According to MACE-MPA-0 (machine-learned potential), Cu2 In2 S1 Se3 (C2, no. 5) has a volume per atom of 24.5 Å3/atom.